Computed values

compound, symmetry, system, method, remark, result
chlorinated monoclinic HfO2(-111) at 2.3 terminal plus 6.9 bridging Cl per nm², -, "etch step *HfCl2 + *O + HF(g) + HF(g) → *HfCl2-F + *O-H + HF(g) (HF splitting its H-F bond over HfCl2 and O, with a second HF as the proton's relay), at a site where one Hf atom starts bonded to O at 1.98, O at 2.03, O at 2.06, O at 2.17, O at 2.31, Cl at 2.42, Cl at 2.73 Å, 1.31 nm² cell", transition-state theory on rev-vdW-DF2//r²SCAN+rVV10, not checked against measurements; a higher saddle may lie on the way; includes the strain of a crowded layer, "log10 of the surface reaction rate constant in s⁻¹ at 25 °C, from the adsorbed state -10.7; log10 of the surface reaction rate constant in s⁻¹ at 250 °C, from the adsorbed state -1.7; log10 of the surface reaction rate constant in s⁻¹ at 600 °C, from the adsorbed state 3.0"
"the aqueous cleavage of the Si-Si bond of Si(OH)2-Si on an edge of a ten-atom cage cut from silicon and capped with H, as on a (100) face (a cluster model of silicon) by HF2⁻", -, "3 further explicit waters, etchant at 1 mol/L, associative path", ωB97M-V/SMD//B3LYP-D4, this method missed its lab check, Gibbs free energy barrier at 25 °C (largest rise from the reactants or any preceding minimum) 50.7 kJ/mol; per-bond log10 TST rate (rate in s⁻¹) for 1 M etchant at T = 25 °C 3.9; decimal logarithm of the second-order Eyring rate coefficient per bond in dm³ mol⁻¹ s⁻¹ at 25 °C and infinite dilution 3.9
bare Ru(0001), -, "band of the torsion of CH3 bonded to Ru and Si (2 modes per cell) at the reacting site before the step Cl* + SiMe3* → SiMe3Cl (earlier: SiMe3Cl dissociates at its bond to Cl), 1.0 nm² cell", r²SCAN+rVV10, -, relative weight of the specified vibration in the band 50 %
one N atom replacing one O atom in amorphous In-Ga oxide (In:Ga atomic ratio 3:1), -, "on a fourfold-coordinated O site with In neighbors at 2.13, 2.21, 2.31 and 2.64 Å in the defect-free host", HSE06, "a learned potential made the glass; not checked against measurements, and a related check on crystals missed; one site in one model", trap level Et − Ev (+1/-1) 1.80 eV
SiCl4 on AlN(10-10) with full OH coverage of the top Al atoms and full H coverage of the top N atoms (one per atom), -, molecularly adsorbed at 1.08 per nm², rev-vdW-DF2//r²SCAN+rVV10, "not checked against measurements; the surface is metastable, as it has a lower form; at best metastable, as a reacted form is lower in r2SCAN+rVV10", "adsorption energy, defined as E(adsorbate/surface) − E(surface) − E(free adsorbate) -0.43 eV"
dissociative attachment process e + RuO(OH) → O⁻ + Ru(OH) in the gas phase, -, -, PBE0-D3(BJ)//ωB97X-D3(BJ), not checked against measurements; a ground state's spin is unsure, reaction threshold energy from thermochemistry at 0 K 3.66 eV
Pd13Tl9, P-3m1, geometry optimized at the r²SCAN level, r²SCAN + Boltzmann transport with a constant mean free path, "this method missed its lab check; the bands' parts of the mean Hall coefficient nearly cancel, so unequal scattering could change even its sign", apparent carrier concentration from the magnitude of the mean Hall coefficient at 295 K 3.36 ×10²² cm⁻³; Hall mobility μH at 295 K per nanometer of mean free path 0.750 cm² V⁻¹ s⁻¹
"acetic acid adsorbed on θ-TaN(0001), with a full layer of NH in the places of the next N", -, molecularly adsorbed at 1.12 per nm², r²SCAN+rVV10, not checked against measurements; an idealized termination, "adsorption energy, defined as E(adsorbate/surface) − E(surface) − E(free adsorbate) -0.54 eV"
the gas-phase ion-pair formation e⁻ + Mo(C2H4)(CO)2 → Mo(C2H4)(CO)⁻ + CO⁺ + e⁻, -, -, r²SCAN-D4//ωB97X-D3(BJ), not checked against measurements; a ground state's spin is unsure, reaction threshold energy from thermochemistry at 0 K 15.27 eV
4H-SiC, -, "Mn_{Si} center, 4H polytype, charge -2, spin 5/2, on the hexagonal site of Si, about C3v symmetry, nucleus: C with 3 Si at 1.81 to 1.82 Å and 1 Mn at 2.07 Å, 2.07 Å from the atom with the most spin", r²SCAN on HSE06 geometries, -, atomic spin population (Voronoi partitioning) 0.050 electrons
V_N defect in the interface region of Al2O3 on GaN(0001), -, "GaN side of interface 2, the N-face (000-1) of GaN facing Al2O3, 0.9 Å in, 1 Al and 3 Ga neighbours", TASK, one site in one model; a metastable level in HSE06; not converged with the cell's size; the same calculation in HSE06 missed its lab check, thermodynamic charge transition level ε(+3/+2) referenced to the GaN valence band maximum 0.35 eV
surface reaction PH2(ads) → PH(ads) + H(ads) on the Mo/N-terminated (001) plane of β-Mo2N, -, -, rev-vdW-DF2, the saddle is mainly another motion than the bond's breaking, "P-H bond length in the transition state (breaking bond) 1.45 Å; ν‡ (magnitude of the imaginary frequency, fixed slab) 58 cm-1; net QTAIM charge on the adsorbate in the transition state -0.44 e; zero-point energy correction to the forward activation energy -0.04 eV"
the reaction CH2CO* → CH2* + CO* on Si-terminated MnP-type RhSi(011) (axes b < a < c), -, -, RPBE//rev-vdW-DF2, -, activation energy (Ea) relative to the adsorbed reactant state 0.72 eV; TS energy vs. gas-phase reactant -0.15 eV
a-InZnO (In:Zn = 1:1), -, "In atom (neighbours O at 2.14, 2.15, 2.21, 2.24, 2.28 and 2.31 Å; nearest metal Zn at 3.14 Å; 2.59 Å from the defect) at interstitial H (charge +1; as a hydroxyl; nearest metals Zn at 2.5 Å, In at 2.6 Å, In at 2.6 Å, Zn at 2.6 Å and Zn at 2.9 Å)", r2SCAN, "not checked against measurements; a learned potential made the glass; includes a lasting rearrangement of the glass; without the cell's charged background, about 0.2 eV higher per unit of positive charge; with the core hole its sign may differ", "initial-state chemical shift of the In 1s binding energy from its mean in the defect-free film 0.34 eV; ΔEB(In 1s, initial state) with respect to the same site in the defect-free cell 0.13 eV"
I_Zr defect 4.3 Å beneath the Si-terminated (021) surface of ZrSi2, -, "axes c < a < b, I relaxes off the site", RPBE on rescaled rev-vdW-DF2 geometries, the same calculation in rev-vdW-DF2 missed its lab check on pure metals; reference state: a host atom moved far off its site, energy of the impurity at this site relative to the same kind of site 4.6 Å deep (negative means more stable here) 0.72 eV
"As• defect bonded to one each of Al, Ga and In near the Al2O3/In0.5Ga0.5As(001) (As-terminated) interface", -, "1.0 Å into the In0.5Ga0.5As from interface 2, the lower As-terminated (001) face of In0.5Ga0.5As against Al2O3, total charge 0, reaction: As-H + HF → As-F + H2", r2SCAN, "one path at one site in one model; an end point may not be fully relaxed; more than one step, with one saddle converged; the path dips below its start; not checked against measurements", activation barrier in the forward direction 0.98 eV